r2SCAN+SOC run on Ru₃CdAl₄ (space group #47) finished: calculated energy band gap = 0.00 eV
r²SCAN run on Mg₃ZnSTe₃ (space group #160) finished: volumetric mass density = 3.895 g/cm3, mean NN distance = 2.545 angstrom, lattice constant a = 8.771 angstrom, lattice parameter c = 10.62 angstrom, mean bond length between the Mg site and its 4 nearest neighbours = 2.707 angstrom
GGA-PBEsol run on Ga₃BP₄ (space group #115) finished: calculated minimum direct band gap = 0.542 eV
SCAN+rVV10 run on Mg₂ZrO₄ (space group #12) (remark: doubtful: it includes the strain energy of another functional's geometry) finished: enthalpy of formation = -3.33 eV/atom
HSE06 run on MgTi₂Cu₃ (space group #123) finished: net magnetization = 0.36 μB per atom
EV93 run on HgCd₂S₂Se (space group #119) finished: directional harmonic mean hole mass ⟨1/m_h*⟩⁻¹ = 0.273 m_0
HSE06 run on Ta3VO10 (space group P1) finished: volumetric mass density = 7.699 g/cm3, mean NN distance = 1.830 angstrom, lattice constant a = 4.829 angstrom, length of lattice vector b = 5.482 angstrom, lattice parameter c = 6.709 angstrom, avg. distance from Ta to its 6 NNs = 1.995 angstrom
PET-OMAD-S (machine-learned potential) run on TlHfS2Cl (space group P21/m), +3% uniaxial strain along [010] finished: strain energy = 5.225 meV/atom, tension-positive uniaxial stress = 2.173 GPa
revTPSS run on indium bismuthide (space group #216) finished: calculated energy band gap = 0.00 eV
WC run on L12 PtNi3 (space group Pm-3m), +1.5% biaxial strain in the (001) plane, other dimensions held finished: mean density of states in a window of roughly ±0.2 eV centred on E_F = 1.659 states/eV per atom, mean Fermi velocity ⟨v_F⟩ = 2.507 10⁵ m/s, spin polarisation in the vicinity of the Fermi level = -65.96 %, maximum atom-resolved spin moment = 0.740 μB
GGA-PBEsol run on TaV₂W₃ (space group #38) finished: mean density of states in a window of roughly ±0.2 eV centred on E_F = 0.815 states/eV per atom, G_H = 80.95 GPa, Young's modulus E in the Hill approximation = 219.7 GPa, Drude plasma energy ħω_p averaged over directions = 6.729 eV, mean ρ_0 × λ over crystal directions = 6.799 10⁻¹⁶ Ω m², Poisson's ratio from the Hill-averaged bulk and shear moduli = 0.357
HSE06 run on YCu₂Al₃ (space group #191), +4.5% shear strain between [0001] and [11-20] finished: mean density of states in a window of roughly ±0.2 eV centred on E_F = 0.227 states/eV per atom, strain energy = 8.884 meV/atom, shear stress τ = 3.809 GPa
r2SCAN+D3(BJ) run on LaHBrI (space group #160), at 1 GPa finished: calculated energy band gap = 3.64 eV
HSE12s run on InBP₂ (space group #160), +2.4% uniaxial strain along [1-100] finished: calculated energy band gap = 0.50 eV
PET-OMAD-S (machine-learned potential) run on Ba₂ScHfO₆ (space group #225) finished: K_0 = 138 GPa
MS0 run on ZrTiS4Br3Cl (space group P1) (remark: doubtful) finished: conduction-band effective mass = 3.16 m_0
vdW-DF-C09 run on Cu₃O (space group #162), at 6 GPa finished: mean density of states in a window of roughly ±0.2 eV centred on E_F = 0.224 states/eV per atom
PET-OMAD-S (machine-learned potential) run on Hg2AgInSe4 (space group I-42m) finished: cell volume per atom = 28.0 A^3/atom
HSE06 run on Nb₂Ag (space group #12) finished: calculated energy band gap = 0.00 eV
r²SCAN run on Pb₃Zn₂S₅ (space group #12) finished: directional harmonic mean hole mass ⟨1/m_h*⟩⁻¹ = 0.347 m_0
HSE06 run on chalcopyrite ZnSnAs2 (space group I-42d), +1% biaxial strain in the (001) plane finished: lowest zone-centre optic mode frequency (negative when imaginary) = 67.11 cm^-1
PBEsol+DMFT run on TaRuGe (space group #187) finished: largest persistent d-electron local moment in the paramagnet = 0.041 μB, max. instantaneous d moment = 1.478 μB, quasiparticle mass enhancement 1/Z = 1.058
r²SCAN run on AlB2-type NbB2 (space group P6/mmm), +1.6% biaxial strain in the (10-10) plane finished: mean density of states in a window of roughly ±0.2 eV centred on E_F = 0.345 states/eV per atom, mean Fermi velocity ⟨v_F⟩ = 8.286 10⁵ m/s, strain energy = 9.165 meV/atom, mean in-plane stress σ_∥ (positive = tensile) = 9.704 GPa
vdW-DF2 run on zinc metatitanate (space group #36) finished: cell volume per atom = 11.5 A^3/atom